Calculated properties

PBEsol run on MnPtS2O8 (space group C2/m) (remark: doubtful) finished: conduction-band effective mass = 2.79 mₑ
rVV10 run on gold monoiodide (AuI) (space group C2/m) finished: conduction-band effective mass = 0.34 mₑ
PBEsol run on Rb2BaSn2Se4 (space group C2/m) finished: conduction-band effective mass = 0.29 mₑ
rVV10 run on In2Po5 (space group C2/m), atomically thin sheet, N = 2 layers finished: conduction-band effective mass = 0.15 mₑ
PBEsol run on yttrium zirconate (Y2Zr2O7) (space group C2/m) finished: conduction-band effective mass = 0.50 mₑ
HSE06+D3 run on silicon phosphide (SiP) (space group R3m) finished: conduction-band effective mass = 0.31 mₑ
rev-vdW-DF2 run on Sn4PtS10 (space group C2/m) finished: conduction-band effective mass = 0.51 mₑ
HSE12 run on KCd2Zn2As3 (space group R-3m) finished: conduction-band effective mass = 0.07 mₑ
vdW-DF2 run on Y2CI2 (space group R-3m), atomically thin sheet, N = 2 layers finished: conduction-band effective mass = 0.34 mₑ
TM run on KNa2H3Cl6 (space group C2/m) finished: conduction-band effective mass = 0.48 mₑ
r2SCAN run on BaAl2S2Se2 (space group Cccm) (remark: doubtful) finished: conduction-band effective mass = 0.67 mₑ
TASK run on scandium niobate (ScNbO4) (space group C2/c) finished: conduction-band effective mass = 1.47 mₑ
PBEsol run on ordered Ba0.8Ca0.2F2 (space group I4/m) finished: conduction-band effective mass = 0.51 mₑ
PBEsol run on LaY3Hf2Zr2O14 (space group C2/m) finished: conduction-band effective mass = 0.71 mₑ
r2SCAN run on Cs3Ag2Cl3Br2 (space group I4/mmm) finished: conduction-band effective mass = 0.35 mₑ
rVV10+SOC run on CdSbSe2I (space group C2/m) finished: conduction-band effective mass = 0.26 mₑ
LDA run on Ga2Se5 (space group C2/m) finished: conduction-band effective mass = 0.17 mₑ
r2SCAN run on CdSnO3 (space group P21/m) finished: conduction-band effective mass = 0.23 mₑ
TASK run on YAgOSe (space group R-3m) finished: conduction-band effective mass = 0.49 mₑ
GLLB-SC run on HfPtS3Se (space group Pm), sheet, 1 layer finished: conduction-band effective mass = 0.39 mₑ
LDA run on Te2Se (space group R3m), atomically thin sheet, 1 layer thick finished: conduction-band effective mass = 0.09 mₑ
TM run on CdMn2Br6 (space group C2/m) finished: conduction-band effective mass = 1.66 mₑ
EV93 run on ordered AlTeBr0.5I0.5 (space group P1) finished: conduction-band effective mass = 0.42 mₑ
PBEsol run on CsRbH2BrCl3 (space group C2) finished: conduction-band effective mass = 0.40 mₑ
HSE06+D3 run on boron monoselenide (BSe) (space group Fmm2), atomically thin sheet, N = 3 layers (remark: doubtful) finished: conduction-band effective mass = 0.30 mₑ
r2SCAN run on ordered PbS0.75Se0.25 (space group P2_1/m) (remark: doubtful) finished: conduction-band effective mass = 0.17 mₑ
mTASK run on ordered AlAs0.2P0.6Sb0.2 (space group Cm) (remark: doubtful) finished: conduction-band effective mass = 0.34 mₑ
r2SCAN run on MgBeSi2As2P2 (space group C2) finished: conduction-band effective mass = 0.38 mₑ
vdW-DF-C09 run on Li2TlCl3 (space group Immm) finished: conduction-band effective mass = 0.55 mₑ
LDA run on AsSeCl (space group P3m1) finished: conduction-band effective mass = 0.26 mₑ
PBEsol run on CuAg3Bi2O6 (space group Pc) finished: conduction-band effective mass = 1.69 mₑ
PBEsol run on Na2ThP2 (space group P-3m1) finished: conduction-band effective mass = 0.56 mₑ